DFT results

According to DFT-PBEsol, La5Lu3O12 (Pm) (remark: doubtful: the cell and its end members may not have kept one structure) has a mixing enthalpy with respect to Pnma La2O3 and Pnma Lu2O3 of 60.63 meV/atom.